First-principles data

With r2SCAN + Boltzmann transport with a constant relaxation time, we obtain for MgGa (I41/a) (r2SCAN structure) (remark: this method missed its lab check on Hall coefficients for a constant mean free path) an ordinary weak-field Hall coefficient at 295 K (negative if electron-like) (field along a) of 0.065 ×10⁻¹⁰ m³/C, an ordinary weak-field Hall coefficient at 295 K (negative if electron-like) (field along c) of 1.96 ×10⁻¹⁰ m³/C and an ordinary weak-field Hall coefficient at 295 K (negative if electron-like) (averaged over directions) of 0.696 ×10⁻¹⁰ m³/C.

With LAK + Boltzmann transport with a constant mean free path, we obtain for YRh4B4 (P42/nmc) (r2SCAN structure) (remark: the same calculation in r2SCAN missed its lab check) an ordinary weak-field Hall coefficient at 295 K (negative if electron-like) (field along a) of -0.696 ×10⁻¹⁰ m³/C, an ordinary weak-field Hall coefficient at 295 K (negative if electron-like) (field along c) of -3.41 ×10⁻¹⁰ m³/C and an ordinary weak-field Hall coefficient at 295 K (negative if electron-like) (averaged over directions) of -1.60 ×10⁻¹⁰ m³/C.

With PBEsol + Boltzmann transport with electron-phonon scattering, we obtain for the Li-Pt-In compound LiPtIn2 (Fm-3m, cubic) (remark: the same calculation in r2SCAN missed its lab check on Hall coefficients for a constant mean free path) an ordinary weak-field Hall coefficient at 295 K (negative if electron-like) of 1.65 ×10⁻¹⁰ m³/C and a phonon-limited Hall mobility at 295 K of 15 cm²/(V s).

Calculations on LuPtSi (lutetium platinum silicide) (Pnma, orthorhombic) (r²SCAN geometry, b < a < c setting) with PBEsol + Boltzmann transport with a constant mean free path (remark: the same calculation in r2SCAN missed its lab check; so anisotropic that a polycrystal's value can lie far from the mean) yield an ordinary weak-field Hall coefficient at 295 K (negative if electron-like) (field along a) of 4.21 ×10⁻¹⁰ m³/C, an ordinary weak-field Hall coefficient at 295 K (negative if electron-like) (field along b) of -0.085 ×10⁻¹⁰ m³/C, an ordinary weak-field Hall coefficient at 295 K (negative if electron-like) (field along c) of 2.83 ×10⁻¹⁰ m³/C and an ordinary weak-field Hall coefficient at 295 K (negative if electron-like) (averaged over directions) of 2.32 ×10⁻¹⁰ m³/C.

Calculations on Y5Ge3 (yttrium germanide) (P6_3/mcm, hexagonal) (DFT-r2SCAN optimised crystal structure) with PBEsol + Boltzmann transport with a constant mean free path (remark: the same calculation in r2SCAN missed its lab check) yield an ordinary weak-field Hall coefficient at 295 K (negative if electron-like) (field along a) of -9.40 ×10⁻¹⁰ m³/C, an ordinary weak-field Hall coefficient at 295 K (negative if electron-like) (field along c) of -29.4 ×10⁻¹⁰ m³/C and an ordinary weak-field Hall coefficient at 295 K (negative if electron-like) (averaged over directions) of -16.1 ×10⁻¹⁰ m³/C.

With r2SCAN + Boltzmann transport with a constant relaxation time, we obtain for the La-Rh-Sn compound LaRhSn (P-62m, hexagonal) (DFT-r2SCAN optimised crystal structure) (remark: this method missed its lab check on Hall coefficients for a constant mean free path) an ordinary weak-field Hall coefficient at 295 K (negative if electron-like) (field along a) of -0.800 ×10⁻¹⁰ m³/C, an ordinary weak-field Hall coefficient at 295 K (negative if electron-like) (field along c) of 6.86 ×10⁻¹⁰ m³/C and an ordinary weak-field Hall coefficient at 295 K (negative if electron-like) (averaged over directions) of 1.75 ×10⁻¹⁰ m³/C.

Calculations on the Sr-Hg-Sn compound SrHgSn (P6_3mc, hexagonal) (DFT-r2SCAN optimised crystal structure) with PBEsol + Boltzmann transport with a constant mean free path (remark: the same calculation in r2SCAN missed its lab check) yield an ordinary weak-field Hall coefficient at 295 K (negative if electron-like) (field along a) of -50.6 ×10⁻¹⁰ m³/C, an ordinary weak-field Hall coefficient at 295 K (negative if electron-like) (field along c) of -50.1 ×10⁻¹⁰ m³/C and an ordinary weak-field Hall coefficient at 295 K (negative if electron-like) (averaged over directions) of -50.4 ×10⁻¹⁰ m³/C.

Calculations on Rb3Cu8S6 (rubidium copper sulfide) (C2/m, monoclinic) (crystal structure from r²SCAN, cell edges b, c, a in order of increasing length) with r2SCAN + Boltzmann transport with a constant mean free path (remark: this method missed its lab check; the bands' parts of the mean Hall coefficient nearly cancel, so unequal scattering could change even its sign; so anisotropic that a polycrystal's value can lie far from the mean) yield an ordinary weak-field Hall coefficient at 295 K (negative if electron-like) (averaged over directions) of -2.20 ×10⁻¹⁰ m³/C.